When NbZr3O8 (#166) (at 7.5 GPa) is calculated with rSCAN, the calculated E_gap is 0.00 eV.

We ran Stillinger-Weber (force field) on a free-standing 2D crystal of WMoTe4 (+1% biaxial strain in its plane) and found that its lowest optical phonon frequency at Γ (imaginary shown as negative) is 87.60 1/cm.

We ran GLLB-SC on Zn6Se5Te (#146) and found that its calculated min. direct gap is 2.315 eV.

We ran HSE06@PBE on Cd3ZnSSe3 (Cm) (+1% biaxial strain in the (001) plane) and found that its calculated min. direct gap is 1.537 eV.

We ran GGA-PBE on KNaZn2F6 (#225) (at 6 GPa) and found that its lowest optical phonon frequency at Γ (imaginary shown as negative) is -121.0 1/cm.

We ran PET-OMat-S (machine-learned potential) on NbMo5N6 (#12) (+1.5% uniaxial strain along [001]) and found that its volume is 10.3 Å3/atom.

We ran PBE+U on Na3Fe3MnO8 (R-3m) and found that its maximum site-projected spin moment is 4.280 μB.

When InAlAsSb (#156) is calculated with PBE+rVV10L (remark: without LO-TO splitting), the highest optical phonon frequency at Γ is 335 1/cm.

When MnFeCo3Ni3 (#99) (+2% uniaxial strain along [110]) is calculated with PET-OMat-S (machine-learned potential), the volume is 11.2 Å3/atom.

We ran PET-OMat-S+D3(BJ) (machine-learned potential) on Hg7S5Se2 (#160) and found that its elastic stiffness constant C44 is 13.20 GPa.

When nickel is calculated with SevenNet-l3i5 (machine-learned potential), the aggregate compressional wave velocity VP is 6.065 km s⁻¹, the speed of sound (shear waves, polycrystal) is 3.090 km s⁻¹ and the Debye characteristic temperature from elastic data is 465.9 K. When it is measured, the longitudinal speed of sound is 5.81 km/s (298 K), the transverse speed of sound is 3.13 km/s and the Debye temperature is 440 K (calorimetric, low-temperature limit).

When PVO4 (Cmmm) (+2.4% biaxial strain in the (001) plane) is calculated with GGA-PBEsol, the unit-cell parameter a is 6.312 Å, the b is 6.414 Å, the c is 2.623 Å, the density is 4.564 g/cm^3, the average nearest-neighbor distance is 1.757 Å and the shortest O–X distance (X in the first shell) is 1.697 Å.

When gallium nitride (-1% uniaxial strain along [0001]) is calculated with GGA-PBEsol, the strain energy Es is 1.271 meV/atom and the uniaxial stress (tension positive) is -3.487 GPa.

When indium monosulfide (#194) (started as NiAs type) is calculated with PBE+D3(BJ), the electronic DOS g(EF) is 0.315 states/eV per atom, the avg. Fermi velocity vF is 7.343 10⁵ m/s and the E − E(P63/mmc) is 104.2 meV/atom.

When Si4C3Ge (P3m1) is calculated with rev-vdW-DF2, the unit-cell parameter a is 3.046 Å, the c is 13.37 Å, the density is 3.416 g/cm^3 and the average nearest-neighbor distance is 1.957 Å.

We ran SevenNet-0 (machine-learned potential) on InGaN2 (P-4m2) (-1% biaxial strain in the (001) plane) and found that its volume is 13.7 Å3/atom.